At the PET-OMAD-S (machine-learned potential) level, HfTiSi2 (Pmc21) shows a formation energy of -0.9 eV atom⁻¹.
According to PBE, Hg7SeSTe5 (Cm) (remark: doubtful: it includes the strain energy of another functional's geometry) has a mixing enthalpy with respect to Cm Hg7S2Te5 and Cm Hg7Se2Te5 of 0.101 meV/atom.
At the PBE+D3 level, the (100) surface of MgCd4SSe4 (Imm2) (6.4 Å film) shows a valence band maximum below the vacuum level of 5.5 eV.
At the PBE level, a neutral Al vacancy in InAlSb2 (P3m1) (36-atom cell, from the pure elements) (remark: doubtful: it includes the strain energy of another functional's geometry) shows a formation energy E_f of 1.6 eV.